crystal & symmetry & functional & result \\
\hline
Zn₂CdZr & F-43m & PBEsol & Debye temperature (elastic) 203.7 K \\
NiPt2 & I4/mmm & r2SCAN & ρ 17.91 g cm⁻³; average nearest-neighbour interatomic distance 2.596 Å; length of lattice vector a 2.745 Å; c-axis lattice parameter 11.05 Å; mean bond length between the Pt site and its 12 nearest neighbours 2.728 Å \\
Sn₅C₄Ge & I-4m2 & PET-MAD-S 1.6 (machine-learned potential) & bulk modulus 109 GPa \\
IrTa & P4/mmm & r2SCAN & density of states within about 0.2 eV of the Fermi energy 0.705 states/eV per atom; average Fermi velocity 6.581 10⁵ m/s; free-carrier plasma energy averaged over all directions 7.607 eV; bare in-plane plasma frequency ω_p,ab 7.627 eV; c-axis Drude plasma frequency 7.567 eV; product of resistivity and electron mean free path, averaged over directions 6.481 10⁻¹⁶ Ω m² \\
Re3N & P-6m2 & HISS & cell volume per atom 11.9 Å³/atom \\
InB₃P₂Sb₂ & P3m1 & PBEsol & frequency of the lowest Γ-point optical mode (negative values denote imaginary frequencies) 53.06 cm-1 \\
ZrAgIn2 & P4/mmm & PBEsol & density of states within about 0.2 eV of the Fermi energy 0.384 states/eV per atom; average Fermi velocity 5.763 10⁵ m/s; polycrystalline shear modulus in the Voigt-Reuss-Hill approximation 50.69 GPa; Young's modulus (Voigt–Reuss–Hill average) 130.3 GPa; C11 152.3 GPa; C12 72.45 GPa \\
KGaTe2 & I-42d & BEEF-vdW & formation energy -0.69 eV/atom \\